DFT results

crystal  symmetry  system  functional  result
Ag₂SiTe₃  P2₁/c  -  DFT-PBEsol  Te-site bond distance averaged over the first neighbor shell 2.536 Å
InAl₂As₂Bi  Pm  -  DFT-r2SCAN  frequency of the lowest Γ-point optical mode (negative values denote imaginary frequencies) 17.43 cm-1
CSi₃  P6̄m2  ε_biax = +2.25% in the (0001) plane  SCAN+rVV10  near-Fermi-level density of states (DOS, window half-width ≈ 0.2 eV) 0.110 states/eV per atom; strain energy per atom 12.42 meV/atom; average of the two in-plane principal stresses (tension taken as positive) 5.961 GPa
CdInAsS  R3m  -  DFT-HSE06  conduction-band effective mass 0.08 m_0
NbVRh₂Pt₂Zn₂  C222  -  DFT-HSE06  E_f -0.7 eV atom⁻¹
Li₂SnGeSe₃S  Cm  -  DFT-PBEsol  mean atomic volume 23 Å3/atom
Au₂HgGeS₂Se₂  C2  -  PET-OMat-S+D3(BJ) (machine-learned potential)  frequency of the lowest Γ-point optical mode (negative values denote imaginary frequencies) 37.79 cm-1
Y₂Ru₄Ge₂AsP  Amm2  -  PET-OMAD-S (machine-learned potential)  transverse elastic wave velocity in the polycrystal 2.951 km/s; Debye temperature from elastic wave velocities 383.1 K
AlB₅N₆  P3m1  pressurized to 2.5 GPa  PET-OMat-S (machine-learned potential)  mean atomic volume 7 Å3/atom
Sr₃ZnN  Pm3̄m  -  mBEEF  near-Fermi-level density of states (DOS, window half-width ≈ 0.2 eV) 0.684 states/eV per atom
Ga2Al2N3As  Pm  -  DFT-HSE06  E_f -0.6 eV atom⁻¹
La₂Br₄ICl  Amm2  -  DFT-r2SCAN  frequency of the lowest Γ-point optical mode (negative values denote imaginary frequencies) 49.22 cm-1; mean clamped-ion dielectric constant 3.934; polarization-averaged long-wavelength refractive index 1.984